First-principles data

1. step cyclo[CH2CH2CH2CH2CH2]* → cyclo[CH2CH2CH2CH2CH]* + H* on silicon-terminated HfSi(210) (axes b < c < a): harmonic transition-state theory on optB88-vdW//rev-vdW-DF2 (remark: the same calculation in rev-vdW-DF2 missed its lab check on barriers) decadic logarithm of the forward rate coefficient in s⁻¹ at 200 °C 3.1, decadic logarithm of the forward rate coefficient in s⁻¹ at 300 °C 4.7, decadic logarithm of the forward rate coefficient in s⁻¹ at 400 °C 5.8, log10 of the reverse reaction rate per site in s⁻¹ at unit coverages and 300 °C 9.4, base-10 logarithm of the reactive sticking coefficient at 300 °C -6.5
2. SiH3CH3_ad → CH3_ad + SiH3_ad on Cl-precovered NbSi2(10-12) (Si-term., 9.1 Cl_ad/nm²), in-plane cell area 1.53 nm²: harmonic transition-state theory on optB88-vdW//rev-vdW-DF2 (remark: the same calculation in rev-vdW-DF2 missed its lab check on clean surfaces' barriers; the surface itself rearranges; an adsorbed state may be short-lived; the layer has a lower arrangement that the search missed; the layer rearranges into a lower form than its reference; the search may have missed a lower arrangement of the layer; may include a further rebuilding of the surface; only an estimate, as no saddle converged) decadic logarithm of the forward rate coefficient in s⁻¹ at 200 °C -7.7, decadic logarithm of the forward rate coefficient in s⁻¹ at 300 °C -4.7, decadic logarithm of the forward rate coefficient in s⁻¹ at 400 °C -2.6
3. CCH2CHCCCHCHC* dissociation to CCHCHCCCHCHC* + H* at the (100) surface of iridium: harmonic transition-state theory on r2SCAN+rVV10//rev-vdW-DF2 (remark: the same calculation in rev-vdW-DF2 missed its lab check on barriers) decadic logarithm of the forward rate coefficient in s⁻¹ at 200 °C 6.3, decadic logarithm of the forward rate coefficient in s⁻¹ at 300 °C 7.5, decadic logarithm of the forward rate coefficient in s⁻¹ at 400 °C 8.4, log10 of the reverse reaction rate per site in s⁻¹ at unit coverages and 300 °C 3.6
4. the reaction CH3CH2I* → CH2CH2I* + H* on Rh(111) precovered with 9.9 CO per nm², 1.01 nm² cell: harmonic transition-state theory on RPBE//rev-vdW-DF2 (remark: the reactant is unbound in this method, so this means little) decadic logarithm of the forward rate coefficient in s⁻¹ at 200 °C -7.6, decadic logarithm of the forward rate coefficient in s⁻¹ at 300 °C -4.2, decadic logarithm of the forward rate coefficient in s⁻¹ at 400 °C -1.8
5. dissociation of adsorbed Al(N(CH3)2)2(Cp) into adsorbed Al(N(CH3)2)2 and adsorbed Cp on Al/Ru-terminated RuAl(110): harmonic transition-state theory on optB88-vdW//rev-vdW-DF2 (remark: the same calculation in rev-vdW-DF2 missed its lab check on barriers; an adsorbate's ring lies on the surface, and has nearly left its metal) decadic logarithm of the forward rate coefficient in s⁻¹ at 200 °C 6.3, decadic logarithm of the forward rate coefficient in s⁻¹ at 300 °C 7.7, decadic logarithm of the forward rate coefficient in s⁻¹ at 400 °C 8.7
6. Langmuir–Hinshelwood step Co(acac)3* + O* → Co(acac)2* + CH3C(O)2CHC(CH3)O* over Co(0001), acac: acetylacetonate: harmonic transition-state theory on RPBE//rev-vdW-DF2 (remark: the barrier may be far too high, as the path may not begin at the reactant's lowest pose; DFT didn't follow the whole path) lg(k_f/s⁻¹) at 200 °C, site-normalised, unit coverages 0.0, lg(k_f/s⁻¹) at 300 °C, site-normalised, unit coverages 2.3, lg(k_f/s⁻¹) at 400 °C, site-normalised, unit coverages 4.0, log10 of the reverse reaction rate per site in s⁻¹ at unit coverages and 300 °C 10.0
7. reaction Co(acac)2* → Co(CH3C(O)CHC(CH2)O)(acac)* + H* on Si-terminated CoSi2(111) precovered with 5.4 Cl per nm², 1.49 nm² cell, acac: acetylacetonate: harmonic transition-state theory on rev-vdW-DF2 (remark: this method missed its lab check on clean surfaces' barriers; may be too fast, as any rise to the separated fragments isn't counted) decadic logarithm of the forward rate coefficient in s⁻¹ at 200 °C 4.0, decadic logarithm of the forward rate coefficient in s⁻¹ at 300 °C 5.3, decadic logarithm of the forward rate coefficient in s⁻¹ at 400 °C 6.2, common logarithm of the reaction probability per surface collision from the gas phase at 300 °C, layer blocking not included 0.0
8. the reaction HCHO* → CH2* + O* on Ru(0001) precovered with 3.1 Me-amd per nm², 1.59 nm² cell, Me-amd: N,N'-dimethylacetamidinate: harmonic transition-state theory on RPBE//rev-vdW-DF2 decadic logarithm of the forward rate coefficient in s⁻¹ at 200 °C 1.3, decadic logarithm of the forward rate coefficient in s⁻¹ at 300 °C 3.4, decadic logarithm of the forward rate coefficient in s⁻¹ at 400 °C 4.9, log10 of the reverse reaction rate per site in s⁻¹ at unit coverages and 300 °C -6.2
9. reaction Mo((CH3)3CN)(N(CH3)2)2* → Mo(N(CH3)2)2* + (CH3)3CN* on Mo/Si-terminated tetragonal MoSi2(110): harmonic transition-state theory on r2SCAN+rVV10//rev-vdW-DF2 (remark: the same calculation in rev-vdW-DF2 missed its lab check on barriers) decadic logarithm of the forward rate coefficient in s⁻¹ at 200 °C -0.7, decadic logarithm of the forward rate coefficient in s⁻¹ at 300 °C 1.7, decadic logarithm of the forward rate coefficient in s⁻¹ at 400 °C 3.4, log10 of the reverse reaction rate per site in s⁻¹ at unit coverages and 300 °C -5.6
10. surface reaction of adsorbed ZrF4 with adsorbed H, giving adsorbed ZrF3 and HF, on the Al-terminated (110) face of D0₂₃-type ZrAl3: harmonic transition-state theory on optB88-vdW//rev-vdW-DF2 (remark: the same calculation in rev-vdW-DF2 missed its lab check on barriers; a lower minimum lies just before the saddle) lg(k_f/s⁻¹) at 200 °C, site-normalised, unit coverages -19.5, lg(k_f/s⁻¹) at 300 °C, site-normalised, unit coverages -13.6, lg(k_f/s⁻¹) at 400 °C, site-normalised, unit coverages -9.4
11. the reaction MoOCl3* → MoCl3* + O* on Mo(110) precovered with 14.3 Zn per nm², 1.12 nm² cell: harmonic transition-state theory on RPBE//rev-vdW-DF2 (remark: may be too fast, as any rise to the separated fragments isn't counted) decadic logarithm of the forward rate coefficient in s⁻¹ at 200 °C -5.8, decadic logarithm of the forward rate coefficient in s⁻¹ at 300 °C -2.5, decadic logarithm of the forward rate coefficient in s⁻¹ at 400 °C -0.2, base-10 logarithm of the reactive sticking coefficient at 300 °C -17.7
12. reaction NiCp(NO)* → Ni(Cp)* + NO* on Ni-terminated δ-Ni2Si(100) (axes b < a < c) precovered with 5.7 CH3 per nm², in-plane cell area 1.05 nm²: harmonic transition-state theory on optB88-vdW//rev-vdW-DF2 (remark: the same calculation in rev-vdW-DF2 missed its lab check on clean surfaces' barriers; the layer rearranges into a higher form than its reference, and a lower one may exist; DFT didn't follow the whole path; may be too fast, as any rise to the separated fragments isn't counted) decadic logarithm of the forward rate coefficient in s⁻¹ at 200 °C 5.2, decadic logarithm of the forward rate coefficient in s⁻¹ at 300 °C 6.6, decadic logarithm of the forward rate coefficient in s⁻¹ at 400 °C 7.7, common logarithm of the reaction probability per surface collision from the gas phase at 300 °C, layer blocking not included 0.0
13. surface step AlH2* + NiCl2* → AlH2Cl* + NiCl* on the aluminum-terminated (100) face of NiAl: harmonic transition-state theory on rev-vdW-DF2 (remark: this method missed its lab check on barriers) lg(k_f/s⁻¹) at 200 °C, site-normalised, unit coverages 8.0, lg(k_f/s⁻¹) at 300 °C, site-normalised, unit coverages 8.7, lg(k_f/s⁻¹) at 400 °C, site-normalised, unit coverages 9.2
14. the reaction Ti(CH3)Cl3* → TiCl3* + CH3* on Si-terminated C54-TiSi2(111) precovered with 3.7 N(CH3)2 per nm², 1.36 nm² cell: harmonic transition-state theory on rev-vdW-DF2 (remark: this method missed its lab check on clean surfaces' barriers; the barrier may be far too high, as the path may not begin at the reactant's lowest pose; may be too fast, as any rise to the separated fragments isn't counted) decadic logarithm of the forward rate coefficient in s⁻¹ at 200 °C 3.3, decadic logarithm of the forward rate coefficient in s⁻¹ at 300 °C 4.8, decadic logarithm of the forward rate coefficient in s⁻¹ at 400 °C 5.9
15. the reaction AlH2Cl* → AlHCl* + H* on Al/Cu-terminated η2-CuAl(001) (axes b < c < a): harmonic transition-state theory on optB88-vdW//rev-vdW-DF2 (remark: the same calculation in rev-vdW-DF2 missed its lab check on barriers) decadic logarithm of the forward rate coefficient in s⁻¹ at 200 °C 5.4, decadic logarithm of the forward rate coefficient in s⁻¹ at 300 °C 6.8, decadic logarithm of the forward rate coefficient in s⁻¹ at 400 °C 7.7, log10 of the reverse reaction rate per site in s⁻¹ at unit coverages and 300 °C 7.2, base-10 logarithm of the reactive sticking coefficient at 300 °C 0.0
16. Cl loss from SiCl4* to give SiCl3* and Cl* on the Si-terminated (110) facet of Mo3Si already carrying 8.9 C adatoms per nm², in-plane cell area 1.35 nm²: harmonic transition-state theory on RPBE//rev-vdW-DF2 (remark: the surface itself rearranges; may include a further rebuilding of the surface; a lower path may have been missed; the reactant is unbound in this method, so this means little) decadic logarithm of the forward rate coefficient in s⁻¹ at 200 °C 3.2, decadic logarithm of the forward rate coefficient in s⁻¹ at 300 °C 4.8, decadic logarithm of the forward rate coefficient in s⁻¹ at 400 °C 5.9
17. Zn(C2H5)* + PtF6* → Zn(C2H5)F* + PtF5* on Pt(111): harmonic transition-state theory on optB88-vdW//rev-vdW-DF2 (remark: the same calculation in rev-vdW-DF2 missed its lab check on barriers; the path may rise further; a lower minimum lies just before the saddle; only an estimate, as no saddle converged; further bonds break past the saddle) lg(k_f/s⁻¹) at 200 °C, site-normalised, unit coverages 13.0, lg(k_f/s⁻¹) at 300 °C, site-normalised, unit coverages 13.1, lg(k_f/s⁻¹) at 400 °C, site-normalised, unit coverages 13.1
18. the reaction Al(C2H5)3* → Al(C2H5)2* + C2H5* on Al/Sc-terminated Al3Sc(111) precovered with 2.5 (MeCp) per nm², 2.03 nm² cell: harmonic transition-state theory on r2SCAN+rVV10//rev-vdW-DF2 (remark: the same calculation in rev-vdW-DF2 missed its lab check on clean surfaces' barriers; the surface itself rearranges; the layer rearranges into a higher form than its reference, and a lower one may exist; may include a further rebuilding of the surface; may be too fast, as any rise to the separated fragments isn't counted) decadic logarithm of the forward rate coefficient in s⁻¹ at 200 °C -0.1, decadic logarithm of the forward rate coefficient in s⁻¹ at 300 °C 1.7, decadic logarithm of the forward rate coefficient in s⁻¹ at 400 °C 3.0
19. dissociation of WOCl4* into WCl4* and O* on the Si-terminated (112) surface of tetragonal WSi2 precovered with 14.5 Si/nm², in-plane cell area 1.24 nm²: harmonic transition-state theory on RPBE//rev-vdW-DF2 (remark: the surface itself rearranges; the layer rearranges into a lower form than its reference; the barrier may be too high, as the path starts above the reactants' lowest state; the saddle has no imaginary mode on a rigid slab; the search may have missed a lower arrangement of the layer; further bonds break past the saddle) decadic logarithm of the forward rate coefficient in s⁻¹ at 200 °C 7.5, decadic logarithm of the forward rate coefficient in s⁻¹ at 300 °C 8.5, decadic logarithm of the forward rate coefficient in s⁻¹ at 400 °C 9.1
20. CH3CH(CH3)NCHCH* dissociation to CH3CH(CH3)N* + C2H2* on Ni2Al3(10-11)-Al: harmonic transition-state theory on r2SCAN+rVV10//rev-vdW-DF2 (remark: the same calculation in rev-vdW-DF2 missed its lab check on barriers) decadic logarithm of the forward rate coefficient in s⁻¹ at 200 °C 0.5, decadic logarithm of the forward rate coefficient in s⁻¹ at 300 °C 2.7, decadic logarithm of the forward rate coefficient in s⁻¹ at 400 °C 4.2, log10 of the reverse reaction rate per site in s⁻¹ at unit coverages and 300 °C -3.8
21. reaction Ni(iPr-amd)2* → Ni(CH3CH(CH3)NC(CH2)NCH(CH3)CH3)(iPr-amd)* + H* on Ni/Si-terminated NiSi(111) precovered with 7.8 Ni per nm², 1.54 nm² cell, iPr-amd: N,N'-diisopropylacetamidinate: harmonic transition-state theory on RPBE//rev-vdW-DF2 (remark: the surface itself rearranges; close to its periodic image, so may depend on the cell's size; may be too fast, as any rise to the separated fragments isn't counted) decadic logarithm of the forward rate coefficient in s⁻¹ at 200 °C 5.3, decadic logarithm of the forward rate coefficient in s⁻¹ at 300 °C 6.6, decadic logarithm of the forward rate coefficient in s⁻¹ at 400 °C 7.5, base-10 logarithm of the reactive sticking coefficient at 300 °C -11.4
22. reaction Sc(Me-amd)3* → Sc(CH3NC(CH3)NCH2)(Me-amd)2* + H* on Sc/Si-terminated ScSi(010) (axes c < a < b), Me-amd: N,N'-dimethylacetamidinate: harmonic transition-state theory on rev-vdW-DF2 (remark: this method missed its lab check on barriers) decadic logarithm of the forward rate coefficient in s⁻¹ at 200 °C 3.8, decadic logarithm of the forward rate coefficient in s⁻¹ at 300 °C 5.6, decadic logarithm of the forward rate coefficient in s⁻¹ at 400 °C 6.8, log10 of the reverse reaction rate per site in s⁻¹ at unit coverages and 300 °C 4.2, base-10 logarithm of the reactive sticking coefficient at 300 °C 0.0
23. CHCHCHCHCHCH* + O* -> CHCHCHCHCCH* + OH* on W (110): harmonic transition-state theory on optB88-vdW//rev-vdW-DF2 (remark: the same calculation in rev-vdW-DF2 missed its lab check on barriers) lg(k_f/s⁻¹) at 200 °C, site-normalised, unit coverages -3.7, lg(k_f/s⁻¹) at 300 °C, site-normalised, unit coverages -0.8, lg(k_f/s⁻¹) at 400 °C, site-normalised, unit coverages 1.3, log10 of the reverse reaction rate per site in s⁻¹ at unit coverages and 300 °C 2.5
24. reaction AlH(CH3)2* → AlH(CH3)* + CH3* on Al-terminated θ-CuAl2(001) precovered with 3.8 (Cp) per nm², in-plane cell area 1.83 nm²: harmonic transition-state theory on optB88-vdW//rev-vdW-DF2 (remark: the same calculation in rev-vdW-DF2 missed its lab check on clean surfaces' barriers; the surface itself rearranges; an adsorbed state may be short-lived; the barrier may be far too high, as the path may not begin at the reactant's lowest pose; the saddle has no imaginary mode on a rigid slab; the layer rearranges into a higher form than its reference, and a lower one may exist; the search may have missed a lower arrangement of the layer) decadic logarithm of the forward rate coefficient in s⁻¹ at 200 °C -3.3, decadic logarithm of the forward rate coefficient in s⁻¹ at 300 °C -0.9, decadic logarithm of the forward rate coefficient in s⁻¹ at 400 °C 0.7, log10 of the reverse reaction rate per site in s⁻¹ at unit coverages and 300 °C 10.9